DFT results

Compound; Space group; System; Theory; Result
NbCrN; P4/nmm; Cu substituting for Cr, 1 in 8; PBEsol; substitution energy 1.7 eV
Ba2CaTeO6; Fm-3m; (110) surface, 11.8 Å film; BLYP; ionization potential 5.1 eV
monoclinic ordered WSe0.5Te1.5; P2/m, monoclinic; isolated sheet, 2-layer slab; r²SCAN+rVV10; "mean distance to the nearest neighbour 2.627 Å; height between the outermost atoms 10.57 Å; mean spacing of the layers 6.929 Å"
FePt4Pd; -; slab cut parallel to the (101) plane, ca. 11 Å thick; r2SCAN; work function 5.1 eV